r²SCAN gives V$_{5}$W$_{4}$Fe (space group P4/mmm) a V 3d partial density of states at the Fermi level per eV per V atom of 0.52, a W 5d partial density of states at the Fermi level per eV per W atom of 0.39 and a Fe 3d partial density of states at the Fermi level per eV per Fe atom of 0.29.
HSE gives Ag$_{6}$IrF$_{12}$ (space group R$\bar{3}$) a calculated energy band gap of 0.00 eV.
r²SCAN predicts that Ca$_{4}$MnN$_{4}$ (space group P$\bar{1}$) has a ∂E$_{g}$/∂p of -19.4 meV/GPa, a calculated ∂E$_{g}$/∂(ln V) of 1.79 eV, a calculated volume deformation potential of the minimum direct band gap of 1.93 eV, a volume dependence of the magnetic moment, ∂ln m/∂ln V of 0.43 and a bulk modulus (K) of 92.3 GPa.
r²SCAN predicts that Y2Rh6B (space group Fm-3m) has an ε$_{2}$^inter(0.5 eV) of 56, an ε$_{2}$^inter(0.75 eV) of 41, an ε$_{2}$^inter(1 eV) of 39, an ε$_{2}$^inter(1.25 eV) of 34, an ε$_{2}$^inter(1.5 eV) of 27 and an ε$_{2}$^inter(2 eV) of 9.7.
r2SCAN+rVV10 predicts that Rb$_{2}$Sr$_{2}$NpS$_{6}$ (space group C2/m) has a formation enthalpy of -1.76 eV per atom.
HSE gives Mg2Rh5Si2As (space group P4/mbm) a calculated energy band gap of 0.00 eV.
r²SCAN gives α-Y2Si2O7 (space group P-1) a n(Y 4d) per atom summed over filled states of 1.1, an occupied Y 4d band centre relative to the VBM of -3.13 eV, a n(Si 3p) per atom summed over filled states of 0.9, an occupied Si 3p band centre relative to the VBM of -4.30 eV, a n(O 2p) per atom summed over filled states of 5.1 and an occupied O 2p band centre relative to the VBM of -2.66 eV.
r²SCAN predicts that LaAu8Ga4 (space group I4/mmm) has an ε$_{2}$^inter(0.5 eV) of 91, an ε$_{2}$^inter(0.75 eV) of 73, an ε$_{2}$^inter(1 eV) of 57, an ε$_{2}$^inter(1.25 eV) of 38, an ε$_{2}$^inter(1.5 eV) of 30 and an ε$_{2}$^inter(2 eV) of 17.
r²SCAN predicts that Y3Ir5B2 (space group P4/mbm) has a free-carrier plasma energy without interband screening of 3.16 eV, a minimum Drude plasma frequency over polarization directions of 2.67 eV, a ħω of the lowest plasmon of 13.12 eV, a plasmonic quality factor −ε$_{1}$/ε$_{2}$ at 633 nm of 0.04, a solar absorptivity of the opaque material of 44 % and a fraction of daylight transmitted by a 10-nm-thick film of 25 %.
r²SCAN predicts that Mg$_{3}$Ga$_{2}$Cr$_{12}$Se$_{24}$ (space group I$\bar{4}$m2) has an energy above the ground-state hull of 2 meV per atom, a cohesive energy E$_{c}$ of 3.69 eV per atom and a crystal density of 5.05 g/cm3.
r²SCAN predicts that BaGaIrO6 (space group P312) has an electron DOS mass m$_{de}$ of 17 m_e, an effective density of states at the conduction band edge at 300 K of 1.8e+21 per cm³, a ΔE to next CB (same spin) of 0.00 eV, a hole mass of 6.1 m_e, a m$_{dh}$* of 8.8 m_e and a VB effective density of states at 300 K of 6.5e+20 per cm³.
r2SCAN+rVV10 gives RbSb$_{2}$Se$_{4}$ (space group P$\bar{1}$) a modulus of rigidity of 11.6 GPa, a Young's modulus E of 29.7 GPa, a Poisson's ratio (μ) of 0.28, a crystal density of 5.12 g/cm3, a bulk modulus (K) of 20.1 GPa and an A^U of 2.9.
r²SCAN gives Sr$_{3}$CuRhO$_{6}$ (space group C2/c) a Pugh ratio (K/G) of 1.92, a longitudinal wave velocity of 5.64 km/s, a transverse acoustic velocity of 3.12 km/s, a Debye-averaged speed of sound of 3.48 km/s, a T$_{D}$ of 434 K and a minimal lattice thermal conductivity (k$_{min}$) of 1.2 W/m-K.
r²SCAN predicts that Ca$_{3}$Ag$_{3}$In (space group C2/m) has a Ca 3d partial density of states at the Fermi level per eV per Ca atom of 0.49, an Ag 4d partial density of states at the Fermi level per eV per Ag atom of 0.039, an In 5s partial density of states at the Fermi level per eV per In atom of 0.062 and an In 5p partial density of states at the Fermi level per eV per In atom of 0.96.
r2SCAN+rVV10 predicts that Ba$_{4}$AcS$_{5}$ (space group I4/m) has a calculated energy band gap of 0.00 eV.
r2SCAN+rVV10 gives NdSBr (space group P21/c) an electric field gradient V$_{zz}$ at S of -1.26 ×10²¹ V/m², a η$_{Q}$(S) of 0.85, a magnitude of e²qQ/h at the S site of 2.12 MHz, a max. NQR freq. (S) of 1.18 MHz, an electric field gradient V$_{zz}$ at Br of -10.4 ×10²¹ V/m² and a η$_{Q}$(Br) of 0.81.
r2SCAN+rVV10 predicts that CaLaAuSe$_{3}$ (space group Cmcm) has a cell volume per atom of 25.6 Å3/atom.
r2SCAN+U predicts that La$_{2}$MnGaO$_{6}$ (space group P2$_{1}$/c) has a stiffness coefficient c$_{11}$ of 291 GPa, a stiffness coefficient c$_{12}$ of 109 GPa, a stiffness coefficient c$_{13}$ of 129 GPa, a stiffness coefficient c$_{22}$ of 258 GPa, a stiffness coefficient c$_{23}$ of 101 GPa and a stiffness coefficient c$_{33}$ of 237 GPa.
r²SCAN gives Zr21S8 (space group I4/m) a Zr 4d partial density of states at the Fermi level per eV per Zr atom of 0.86 and a S 3p partial density of states at the Fermi level per eV per S atom of 0.068.
r2SCAN+rVV10 predicts that LiDyTe$_{2}$ (space group P$\bar{3}$m1) has a n(Dy 5d) per atom summed over filled states of 1.9, a n(Te 5s) per atom summed over filled states of 1.7, an occupied Te 5s band centre relative to the VBM of -10.50 eV, a n(Te 5p) per atom summed over filled states of 4.7 and an occupied Te 5p band centre relative to the VBM of -2.08 eV.
r²SCAN predicts that SrCa$_{2}$LaAu$_{4}$ (space group R$\bar{3}$m) has a cell volume per atom of 25.4 Å3/atom.
r2SCAN+rVV10 predicts that NaHg$_{2}$InBr$_{4}$ (space group P1) has an E(VB) − E(VB−1) of 0.83 eV.
r²SCAN predicts that BaSr$_{5}$Mg$_{6}$ (space group Cmmm) has a bandwidth of hyperbolic dispersion of 0.00 eV and a mean interband ε″ (800–2500 nm) of 20.
r²SCAN predicts that NpPu$_{2}$As$_{2}$N$_{2}$ (space group C2/m) has a magnetic moment of 1.57 μB per atom.